{"compound": "Ta2Cd4O9", "space_group": "P-3c1, No. 165", "method": "r2SCAN", "density [g/cm³]": 8.13, "energy above competing phases [meV/atom]": 8, "cohesive energy [eV/atom]": 5.21}
{"compound": "Al2O3", "space_group": "C2/c, No. 15", "method": "r2SCAN", "density [g/cm³]": 3.98, "cohesive energy [eV/atom]": 6.18, "observed": "Al2O3 (corundum, R-3c): density = 4 g/cm³ (ruby); Al2O3 (phase not stated): cohesive energy = 3076 kJ/mol (298 K, standard enthalpy of atomisation)"}